First-principles data

Crystal, Space group, System, Theory, Remark, Initial-state Hf 4f binding-energy shift from the perfect crystal (one atom 2.4 Å from the defect's centre) [eV], Initial-state Hf 4f binding-energy shift from the perfect crystal (one atom 3.0 Å from the defect's centre) [eV], Initial-state Hf 4f binding-energy shift from the perfect crystal (one atom 3.6 Å from the defect's centre) [eV]
monoclinic hafnium dioxide, P21/c, "Ta–N complex (Ta_{Hf}–N_{i}), net charge 0, at the O lattice position having 3 Hf atoms 2.04 to 2.14 Å away", r²SCAN, "such values missed their lab check, which had only other elements", -0.05, -0.09, 0.13